Relaxed structures from a DFT study of W on Si's site at the Si core of the Frank partial of vacancy type in SiC (P63mc)

They can include metastable forms and reference structures, such as a clean host or a free molecule. Learned potentials proposed many of the starting structures, and made any amorphous part.

The defect in the perfect supercell (C384Si383W, net moment 2 μB), relaxed in r2SCAN:
768
Lattice="15.992 -20.1532 0 15.992 20.1532 0 0 0 12.3107" pbc="T T T"
C 15.992 -18.19 0
Si 17.779 -17.621 0
C 17.778 -15.726 0
Si 15.992 -15.116 0
C 10.66 -13.226 0
C 15.992 -13.226 0
C 21.324 -13.226 0
Si 14.215 -12.595 0
Si 19.547 -12.595 0
C 8.884 -10.702 0
C 14.215 -10.7 0
C 19.546 -10.7 0
Si 10.661 -10.077 0
Si 15.992 -10.077 0
Si 21.323 -10.077 0
C 10.662 -8.189 0
C 15.992 -8.188 0
C 21.322 -8.189 0
Si 7.109 -7.559 0
Si 12.439 -7.558 0
Si 17.769 -7.558 0
Si 23.099 -7.558 0
C 7.111 -5.665 0
C 12.44 -5.663 0
C 17.769 -5.663 0
C 23.098 -5.664 0
Si 5.335 -5.042 0
Si 10.664 -5.04 0
Si 15.992 -5.039 0
Si 21.321 -5.04 0
Si 26.65 -5.041 0
C 5.336 -3.153 0
C 10.665 -3.151 0
C 15.992 -3.151 0
C 21.32 -3.151 0
C 26.648 -3.151 0
Si 3.559 -2.524 0
Si 8.889 -2.52 0
Si 14.216 -2.52 0
Si 19.544 -2.52 0
Si 24.871 -2.52 0
C 30.034 -0.676 0
C 3.56 -0.627 0
C 8.89 -0.625 0
C 14.216 -0.625 0
C 19.543 -0.625 0
C 24.865 -0.626 0
Si 5.34 -0.002 0
Si 10.665 -0.001 0
Si 15.992 -0.001 0
Si 21.319 -0.001 0
Si 26.64 -0.002 0
C 5.335 1.888 0
C 10.664 1.887 0
C 15.992 1.888 0
C 21.32 1.888 0
C 26.649 1.887 0
Si 7.112 2.519 0
Si 12.44 2.519 0
Si 17.768 2.519 0
Si 23.097 2.519 0
Si 28.426 2.52 0
C 7.11 4.414 0
C 12.44 4.413 0
C 17.769 4.414 0
C 23.098 4.413 0
C 28.429 4.415 0
Si 5.333 5.039 0
Si 10.663 5.037 0
Si 15.992 5.037 0
Si 21.322 5.037 0
Si 26.652 5.038 0
C 10.662 6.926 0
C 15.992 6.926 0
C 21.322 6.926 0
Si 8.885 7.557 0
Si 14.215 7.557 0
Si 19.546 7.557 0
Si 24.876 7.557 0
C 8.884 9.451 0
C 14.215 9.452 0
C 19.546 9.451 0
Si 10.661 10.074 0
Si 15.992 10.075 0
Si 21.324 10.074 0
C 10.66 11.963 0
C 15.992 11.964 0
C 21.325 11.961 0
Si 12.436 12.593 0
Si 17.768 12.597 0
C 12.435 14.487 0
C 17.768 14.495 0
Si 15.991 15.127 0
C 15.991 17.049 0
Si 14.168 17.612 0
W 15.99 20.049 0
Si 15.097 -17.62 1.546
C 15.098 -15.726 1.546
Si 13.323 -15.11 1.541
Si 18.661 -15.111 1.54
C 13.324 -13.223 1.539
C 18.659 -13.223 1.54
Si 11.548 -12.594 1.539
Si 16.881 -12.595 1.539
C 11.549 -10.7 1.539
C 16.881 -10.7 1.539
C 22.211 -10.701 1.539
Si 7.996 -10.078 1.539
Si 13.327 -10.077 1.539
Si 18.658 -10.077 1.539
C 7.997 -8.19 1.539
C 13.327 -8.188 1.539
C 18.657 -8.189 1.539
C 23.987 -8.19 1.539
Si 9.774 -7.558 1.539
Si 15.104 -7.558 1.539
Si 20.434 -7.558 1.539
Si 25.764 -7.559 1.539
C 9.775 -5.664 1.539
C 15.104 -5.663 1.539
C 20.433 -5.663 1.539
C 25.763 -5.664 1.539
Si 7.999 -5.04 1.539
Si 13.328 -5.04 1.539
Si 18.657 -5.039 1.539
Si 23.986 -5.04 1.539
C 2.682 -3.165 1.542
C 8.001 -3.152 1.539
C 13.329 -3.151 1.539
C 18.656 -3.151 1.539
C 23.984 -3.151 1.54
C 29.305 -3.166 1.55
Si 6.225 -2.521 1.539
Si 11.553 -2.52 1.539
Si 16.88 -2.52 1.539
Si 22.207 -2.52 1.539
Si 27.53 -2.522 1.544
C 6.228 -0.626 1.54
C 11.553 -0.625 1.539
C 16.88 -0.625 1.539
C 22.205 -0.625 1.539
Si 8.003 -0.001 1.539
Si 13.329 -0.001 1.539
Si 18.656 -0.001 1.539
Si 23.98 -0.001 1.54
C 2.673 1.891 1.541
C 8 1.888 1.539
C 13.328 1.888 1.539
C 18.656 1.888 1.539
C 23.984 1.887 1.539
C 29.311 1.891 1.542
Si 4.449 2.522 1.54
Si 9.776 2.519 1.539
Si 15.104 2.519 1.539
Si 20.433 2.519 1.539
Si 25.761 2.519 1.54
C 4.446 4.416 1.54
C 9.775 4.413 1.539
C 15.104 4.414 1.539
C 20.433 4.414 1.539
C 25.763 4.414 1.539
Si 7.998 5.037 1.539
Si 13.328 5.037 1.539
Si 18.657 5.037 1.539
Si 23.986 5.037 1.539
C 7.997 6.926 1.539
C 13.327 6.926 1.539
C 18.657 6.926 1.539
C 23.987 6.926 1.539
Si 6.22 7.557 1.539
Si 11.55 7.557 1.539
Si 16.881 7.557 1.539
Si 22.211 7.557 1.539
C 11.55 9.451 1.539
C 16.881 9.452 1.539
C 22.211 9.451 1.539
Si 7.996 10.075 1.539
Si 13.327 10.075 1.539
Si 18.657 10.075 1.538
C 13.327 11.964 1.539
C 18.658 11.965 1.538
Si 15.104 12.596 1.538
Si 20.437 12.592 1.539
C 15.103 14.495 1.538
C 20.44 14.484 1.539
Si 13.32 15.105 1.544
Si 18.665 15.105 1.541
C 27.505 -0.627 1.555
Si 2.707 0.003 1.564
Si 29.272 0.003 1.559
Si 16.904 17.612 1.577
C 0.975 -0.676 1.682
C 15.991 -18.262 3.082
Si 17.77 -17.633 3.078
C 17.769 -15.738 3.077
Si 15.991 -15.11 3.08
C 10.66 -13.226 3.078
C 15.993 -13.223 3.079
C 21.324 -13.227 3.078
Si 14.215 -12.594 3.078
Si 19.547 -12.594 3.079
C 8.884 -10.701 3.078
C 14.215 -10.7 3.078
C 19.546 -10.7 3.078
Si 10.661 -10.077 3.078
Si 15.992 -10.077 3.078
Si 21.323 -10.078 3.078
C 10.662 -8.189 3.078
C 15.992 -8.188 3.078
C 21.322 -8.189 3.078
Si 7.109 -7.559 3.078
Si 12.439 -7.558 3.078
Si 17.769 -7.558 3.078
Si 23.099 -7.559 3.078
C 7.111 -5.665 3.078
C 12.44 -5.663 3.078
C 17.769 -5.663 3.078
C 23.098 -5.664 3.078
Si 5.335 -5.042 3.078
Si 10.664 -5.04 3.078
Si 15.992 -5.039 3.078
Si 21.321 -5.04 3.078
Si 26.649 -5.042 3.08
C 5.339 -3.154 3.079
C 10.665 -3.151 3.078
C 15.992 -3.151 3.078
C 21.32 -3.151 3.078
C 26.645 -3.154 3.082
Si 3.566 -2.522 3.082
Si 8.889 -2.52 3.078
Si 14.216 -2.52 3.078
Si 19.544 -2.52 3.078
Si 24.869 -2.521 3.08
C 3.588 -0.627 3.096
C 8.891 -0.625 3.078
C 14.216 -0.625 3.077
C 19.543 -0.625 3.078
C 24.861 -0.626 3.083
C 30.204 -0.627 3.078
Si 0.003 0.004 3.118
Si 5.352 0 3.086
Si 10.666 -0.001 3.078
Si 15.992 -0.001 3.078
Si 21.318 -0.001 3.078
Si 26.633 0 3.087
C 5.338 1.888 3.079
C 10.665 1.888 3.078
C 15.992 1.888 3.078
C 21.32 1.888 3.078
C 26.646 1.889 3.081
Si 7.113 2.52 3.079
Si 12.441 2.519 3.078
Si 17.768 2.519 3.078
Si 23.096 2.519 3.078
Si 28.424 2.522 3.081
C 7.111 4.414 3.078
C 12.44 4.413 3.078
C 17.769 4.414 3.078
C 23.098 4.414 3.078
C 28.426 4.416 3.079
Si 5.333 5.038 3.079
Si 10.663 5.037 3.078
Si 15.992 5.037 3.078
Si 21.321 5.037 3.078
Si 26.65 5.039 3.079
C 10.662 6.926 3.078
C 15.992 6.926 3.078
C 21.322 6.926 3.078
Si 8.885 7.557 3.078
Si 14.215 7.556 3.078
Si 19.546 7.557 3.078
Si 24.875 7.557 3.078
C 8.884 9.451 3.078
C 14.215 9.451 3.078
C 19.546 9.452 3.078
Si 10.661 10.074 3.078
Si 15.992 10.075 3.077
Si 21.323 10.074 3.078
C 10.66 11.962 3.078
C 15.992 11.964 3.077
C 21.324 11.963 3.078
Si 12.436 12.591 3.079
Si 17.77 12.593 3.079
C 12.434 14.484 3.081
C 17.77 14.487 3.079
Si 15.99 15.105 3.084
C 15.987 16.987 3.09
Si 14.212 17.628 3.079
Si 15.101 -17.63 4.619
C 15.102 -15.736 4.618
Si 13.325 -15.114 4.617
Si 18.658 -15.116 4.616
C 13.326 -13.225 4.617
C 18.658 -13.227 4.617
Si 11.549 -12.595 4.617
Si 16.881 -12.594 4.617
C 11.55 -10.701 4.617
C 16.881 -10.7 4.617
C 22.211 -10.702 4.617
Si 7.996 -10.078 4.617
Si 13.327 -10.077 4.617
Si 18.658 -10.077 4.617
C 7.997 -8.19 4.617
C 13.327 -8.189 4.617
C 18.657 -8.188 4.617
C 23.987 -8.19 4.617
Si 9.774 -7.558 4.617
Si 15.104 -7.558 4.617
Si 20.434 -7.558 4.617
Si 25.763 -7.56 4.617
C 9.776 -5.664 4.617
C 15.104 -5.663 4.617
C 20.433 -5.664 4.617
C 25.761 -5.666 4.617
Si 8 -5.04 4.617
Si 13.328 -5.04 4.617
Si 18.657 -5.039 4.617
Si 23.985 -5.041 4.617
C 2.668 -3.151 4.617
C 8.002 -3.152 4.617
C 13.329 -3.151 4.617
C 18.656 -3.151 4.617
C 23.983 -3.152 4.618
C 29.315 -3.153 4.617
Si 6.227 -2.521 4.618
Si 11.553 -2.52 4.616
Si 16.88 -2.52 4.617
Si 22.206 -2.52 4.617
Si 27.537 -2.521 4.618
C 0.892 -0.628 4.64
C 6.235 -0.626 4.621
C 11.554 -0.625 4.616
C 16.879 -0.625 4.616
C 22.203 -0.625 4.618
C 27.535 -0.626 4.618
Si 2.673 -0.003 4.621
Si 8.007 -0.001 4.619
Si 13.329 -0.001 4.616
Si 18.655 -0.001 4.617
Si 23.978 -0.001 4.62
Si 29.312 -0.001 4.619
C 2.668 1.886 4.617
C 8.002 1.888 4.617
C 13.329 1.888 4.617
C 18.656 1.888 4.617
C 23.983 1.888 4.618
C 29.315 1.888 4.617
Si 4.446 2.518 4.617
Si 9.777 2.519 4.617
Si 15.105 2.519 4.617
Si 20.432 2.519 4.617
Si 25.759 2.52 4.618
C 4.444 4.413 4.617
C 9.775 4.414 4.617
C 15.104 4.414 4.617
C 20.433 4.414 4.617
C 25.762 4.415 4.617
Si 7.998 5.037 4.617
Si 13.328 5.037 4.617
Si 18.657 5.037 4.617
Si 23.986 5.038 4.617
C 7.997 6.926 4.617
C 13.327 6.925 4.617
C 18.657 6.926 4.617
C 23.987 6.926 4.617
Si 6.22 7.557 4.617
Si 11.55 7.556 4.617
Si 16.88 7.557 4.616
Si 22.21 7.557 4.617
C 11.549 9.45 4.617
C 16.881 9.451 4.616
C 22.211 9.451 4.617
Si 7.996 10.075 4.617
Si 13.326 10.073 4.617
Si 18.658 10.074 4.617
C 13.325 11.96 4.617
C 18.658 11.963 4.617
Si 15.102 12.591 4.618
Si 20.435 12.594 4.617
C 15.1 14.483 4.619
C 20.436 14.489 4.617
Si 13.323 15.11 4.618
Si 18.659 15.113 4.617
Si 16.88 17.631 4.623
C 15.99 -18.263 6.155
Si 17.769 -17.635 6.155
C 17.769 -15.739 6.155
Si 15.992 -15.114 6.155
C 10.66 -13.226 6.155
C 15.993 -13.225 6.155
C 21.324 -13.227 6.155
Si 14.215 -12.595 6.155
Si 19.547 -12.596 6.155
C 8.885 -10.702 6.155
C 14.215 -10.7 6.155
C 19.546 -10.701 6.155
Si 10.662 -10.078 6.155
Si 15.992 -10.076 6.155
Si 21.323 -10.078 6.155
C 10.662 -8.189 6.155
C 15.992 -8.188 6.155
C 21.322 -8.189 6.155
Si 7.109 -7.559 6.155
Si 12.439 -7.558 6.155
Si 17.769 -7.558 6.155
Si 23.098 -7.559 6.155
C 7.11 -5.664 6.155
C 12.44 -5.664 6.155
C 17.769 -5.663 6.155
C 23.097 -5.665 6.155
Si 5.333 -5.04 6.155
Si 10.664 -5.04 6.155
Si 15.992 -5.039 6.155
Si 21.32 -5.04 6.155
Si 26.65 -5.041 6.155
C 5.335 -3.151 6.155
C 10.666 -3.152 6.155
C 15.992 -3.151 6.155
C 21.319 -3.152 6.155
C 26.649 -3.153 6.155
Si 3.559 -2.52 6.155
Si 8.891 -2.52 6.155
Si 14.216 -2.52 6.155
Si 19.543 -2.52 6.155
Si 24.872 -2.52 6.155
C 3.564 -0.626 6.155
C 8.896 -0.626 6.155
C 14.216 -0.625 6.155
C 19.541 -0.625 6.155
C 24.87 -0.625 6.155
C 30.204 -0.626 6.155
Si -0.002 0.001 6.155
Si 5.341 -0.002 6.155
Si 10.669 -0.001 6.155
Si 15.992 -0.001 6.155
Si 21.316 -0.001 6.155
Si 26.647 -0.001 6.155
C 5.335 1.887 6.155
C 10.666 1.888 6.155
C 15.992 1.888 6.155
C 21.319 1.888 6.155
C 26.649 1.888 6.155
Si 7.112 2.519 6.155
Si 12.441 2.519 6.155
Si 17.768 2.519 6.155
Si 23.095 2.52 6.155
Si 28.426 2.52 6.155
C 7.11 4.413 6.155
C 12.44 4.414 6.155
C 17.769 4.414 6.155
C 23.097 4.414 6.155
C 28.428 4.415 6.155
Si 5.332 5.037 6.155
Si 10.663 5.037 6.155
Si 15.992 5.037 6.155
Si 21.321 5.037 6.155
Si 26.651 5.038 6.155
C 10.662 6.925 6.155
C 15.992 6.926 6.155
C 21.322 6.926 6.155
Si 8.885 7.557 6.155
Si 14.215 7.556 6.155
Si 19.545 7.557 6.155
Si 24.876 7.557 6.155
C 14.215 9.45 6.155
C 8.884 9.451 6.155
C 19.546 9.451 6.155
Si 10.661 10.074 6.155
Si 15.992 10.073 6.155
Si 21.323 10.075 6.155
C 10.66 11.962 6.155
C 15.992 11.961 6.155
C 21.324 11.964 6.155
Si 12.436 12.592 6.155
Si 17.769 12.593 6.155
C 12.435 14.487 6.155
C 17.769 14.489 6.155
Si 15.99 15.109 6.155
C 15.989 16.997 6.155
Si 14.213 17.631 6.155
Si 15.101 -17.63 7.692
C 15.102 -15.736 7.693
Si 13.325 -15.114 7.694
Si 18.658 -15.116 7.694
C 13.326 -13.225 7.694
C 18.658 -13.227 7.694
Si 11.549 -12.595 7.694
Si 16.881 -12.594 7.694
C 11.55 -10.701 7.694
C 16.881 -10.7 7.694
C 22.211 -10.702 7.694
Si 7.996 -10.078 7.694
Si 13.327 -10.077 7.694
Si 18.658 -10.077 7.694
C 7.997 -8.19 7.694
C 13.327 -8.189 7.694
C 18.657 -8.188 7.694
C 23.987 -8.19 7.694
Si 9.774 -7.558 7.694
Si 15.104 -7.558 7.694
Si 20.434 -7.558 7.694
Si 25.763 -7.56 7.694
C 9.776 -5.664 7.694
C 15.104 -5.663 7.694
C 20.433 -5.664 7.694
C 25.761 -5.666 7.693
Si 8 -5.04 7.694
Si 13.328 -5.04 7.694
Si 18.657 -5.039 7.694
Si 23.985 -5.041 7.694
C 2.668 -3.151 7.694
C 8.002 -3.152 7.693
C 13.329 -3.151 7.694
C 18.656 -3.151 7.694
C 23.983 -3.152 7.693
C 29.315 -3.153 7.693
Si 6.227 -2.521 7.693
Si 11.553 -2.52 7.694
Si 16.88 -2.52 7.694
Si 22.206 -2.52 7.693
Si 27.537 -2.521 7.693
C 0.892 -0.628 7.67
C 6.235 -0.626 7.689
C 11.554 -0.625 7.695
C 16.879 -0.625 7.695
C 22.203 -0.625 7.693
C 27.535 -0.626 7.693
Si 2.673 -0.003 7.69
Si 8.007 -0.001 7.692
Si 13.329 -0.001 7.695
Si 18.655 -0.001 7.695
Si 23.978 -0.001 7.691
Si 29.312 -0.001 7.692
C 2.668 1.886 7.694
C 8.002 1.888 7.693
C 13.329 1.888 7.694
C 18.656 1.888 7.695
C 23.983 1.888 7.693
C 29.315 1.888 7.694
Si 4.446 2.518 7.694
Si 9.777 2.519 7.694
Si 15.105 2.519 7.694
Si 20.432 2.519 7.694
Si 25.759 2.52 7.693
C 4.444 4.413 7.694
C 9.775 4.414 7.694
C 15.104 4.414 7.694
C 20.433 4.414 7.695
C 25.762 4.415 7.694
Si 7.998 5.037 7.694
Si 13.328 5.037 7.694
Si 18.657 5.037 7.694
Si 23.986 5.038 7.694
C 7.997 6.926 7.694
C 13.327 6.925 7.695
C 18.657 6.926 7.694
C 23.987 6.926 7.694
Si 6.22 7.557 7.694
Si 11.55 7.556 7.694
Si 16.88 7.557 7.695
Si 22.21 7.557 7.694
C 11.549 9.45 7.694
C 16.881 9.451 7.695
C 22.211 9.451 7.694
Si 7.996 10.075 7.694
Si 13.326 10.073 7.694
Si 18.658 10.075 7.694
C 13.325 11.96 7.694
C 18.658 11.963 7.694
Si 15.102 12.591 7.693
Si 20.435 12.594 7.694
C 15.1 14.483 7.692
C 20.436 14.489 7.694
Si 13.323 15.11 7.693
Si 18.659 15.113 7.694
Si 16.88 17.631 7.688
C 15.991 -18.262 9.229
Si 17.77 -17.633 9.233
C 17.769 -15.738 9.234
Si 15.991 -15.11 9.231
C 10.66 -13.226 9.233
C 15.993 -13.223 9.232
C 21.324 -13.227 9.232
Si 14.215 -12.594 9.233
Si 19.547 -12.594 9.232
C 8.884 -10.701 9.233
C 14.215 -10.7 9.233
C 19.546 -10.7 9.232
Si 10.661 -10.077 9.233
Si 15.992 -10.077 9.233
Si 21.323 -10.078 9.233
C 10.662 -8.189 9.233
C 15.992 -8.188 9.233
C 21.322 -8.189 9.233
Si 7.109 -7.559 9.233
Si 12.439 -7.558 9.233
Si 17.769 -7.558 9.233
Si 23.099 -7.559 9.233
C 7.111 -5.665 9.233
C 12.44 -5.663 9.233
C 17.769 -5.663 9.233
C 23.098 -5.664 9.233
Si 5.335 -5.042 9.232
Si 10.664 -5.04 9.233
Si 15.992 -5.039 9.233
Si 21.321 -5.04 9.233
Si 26.649 -5.042 9.231
C 5.339 -3.154 9.231
C 10.665 -3.151 9.233
C 15.992 -3.151 9.233
C 21.32 -3.151 9.233
C 26.645 -3.154 9.229
Si 3.566 -2.522 9.229
Si 8.889 -2.52 9.233
Si 14.216 -2.52 9.233
Si 19.544 -2.52 9.233
Si 24.869 -2.521 9.231
C 3.588 -0.627 9.215
C 8.891 -0.625 9.233
C 14.216 -0.625 9.233
C 19.543 -0.625 9.233
C 24.861 -0.626 9.228
C 30.204 -0.627 9.233
Si 0.003 0.003 9.193
Si 5.352 0 9.225
Si 10.666 -0.001 9.233
Si 15.992 -0.001 9.233
Si 21.318 -0.001 9.233
Si 26.633 0 9.223
C 5.338 1.888 9.231
C 10.665 1.888 9.233
C 15.992 1.888 9.233
C 21.32 1.888 9.233
C 26.646 1.889 9.23
Si 7.113 2.52 9.232
Si 12.441 2.519 9.233
Si 17.768 2.519 9.233
Si 23.096 2.519 9.233
Si 28.424 2.522 9.23
C 7.111 4.414 9.233
C 12.44 4.413 9.233
C 17.769 4.414 9.233
C 23.098 4.414 9.233
C 28.426 4.416 9.231
Si 5.333 5.038 9.232
Si 10.663 5.037 9.233
Si 15.992 5.037 9.233
Si 21.321 5.037 9.233
Si 26.65 5.038 9.232
C 10.662 6.926 9.233
C 15.992 6.926 9.233
C 21.322 6.926 9.233
Si 8.885 7.557 9.233
Si 14.215 7.556 9.233
Si 19.546 7.557 9.233
Si 24.875 7.557 9.233
C 8.884 9.451 9.233
C 14.215 9.451 9.233
C 19.546 9.452 9.233
Si 10.661 10.074 9.233
Si 15.992 10.075 9.234
Si 21.323 10.074 9.233
C 10.66 11.962 9.233
C 15.992 11.964 9.234
C 21.324 11.963 9.232
Si 12.436 12.591 9.232
Si 17.77 12.593 9.232
C 12.434 14.483 9.23
C 17.77 14.487 9.232
Si 15.99 15.105 9.227
C 15.987 16.987 9.221
Si 14.212 17.628 9.232
C 0.975 -0.676 10.629
Si 2.707 0.003 10.746
Si 16.904 17.612 10.734
Si 15.097 -17.621 10.764
C 15.098 -15.726 10.764
Si 13.323 -15.111 10.77
Si 18.661 -15.111 10.771
C 13.324 -13.223 10.772
C 18.659 -13.223 10.771
Si 11.548 -12.594 10.772
Si 16.881 -12.595 10.772
C 11.549 -10.7 10.772
C 16.881 -10.7 10.772
C 22.211 -10.701 10.772
Si 7.996 -10.078 10.772
Si 13.327 -10.077 10.772
Si 18.658 -10.077 10.772
C 7.997 -8.19 10.772
C 13.327 -8.188 10.772
C 18.657 -8.189 10.772
C 23.987 -8.19 10.772
Si 9.774 -7.558 10.772
Si 15.104 -7.558 10.772
Si 20.434 -7.558 10.772
Si 25.764 -7.559 10.772
C 9.775 -5.664 10.772
C 15.104 -5.663 10.772
C 20.433 -5.663 10.772
C 25.763 -5.664 10.772
Si 7.999 -5.04 10.772
Si 13.328 -5.04 10.772
Si 18.657 -5.039 10.772
Si 23.986 -5.04 10.772
C 2.682 -3.165 10.768
C 8.001 -3.152 10.772
C 13.329 -3.151 10.772
C 18.656 -3.151 10.772
C 23.984 -3.151 10.771
C 29.305 -3.166 10.761
Si 6.225 -2.521 10.771
Si 11.553 -2.52 10.772
Si 16.88 -2.52 10.772
Si 22.207 -2.52 10.772
Si 27.53 -2.522 10.767
C 6.228 -0.626 10.771
C 11.553 -0.625 10.772
C 16.88 -0.625 10.772
C 22.205 -0.625 10.772
C 27.505 -0.627 10.756
Si 8.003 -0.001 10.772
Si 13.329 -0.001 10.772
Si 18.656 -0.001 10.772
Si 23.98 -0.001 10.771
Si 29.272 0.003 10.752
C 2.673 1.891 10.769
C 8 1.888 10.772
C 13.328 1.888 10.772
C 18.656 1.888 10.772
C 23.984 1.887 10.772
C 29.311 1.891 10.768
Si 4.449 2.522 10.77
Si 9.776 2.519 10.772
Si 15.104 2.519 10.772
Si 20.433 2.519 10.772
Si 25.761 2.519 10.771
C 4.446 4.416 10.771
C 9.775 4.413 10.772
C 15.104 4.414 10.772
C 20.433 4.414 10.772
C 25.763 4.414 10.772
Si 7.998 5.037 10.772
Si 13.328 5.037 10.772
Si 18.657 5.037 10.772
Si 23.986 5.037 10.772
C 7.997 6.926 10.772
C 13.327 6.926 10.772
C 18.657 6.926 10.772
C 23.987 6.926 10.772
Si 6.22 7.557 10.772
Si 11.55 7.557 10.772
Si 16.881 7.557 10.772
Si 22.211 7.556 10.772
C 11.55 9.451 10.772
C 16.881 9.452 10.772
C 22.212 9.451 10.772
Si 7.996 10.075 10.772
Si 13.327 10.075 10.772
Si 18.657 10.075 10.772
C 13.327 11.964 10.772
C 18.658 11.965 10.773
Si 15.104 12.596 10.773
Si 20.437 12.592 10.772
C 15.103 14.495 10.773
C 20.44 14.484 10.772
Si 13.32 15.105 10.767
Si 18.665 15.106 10.77
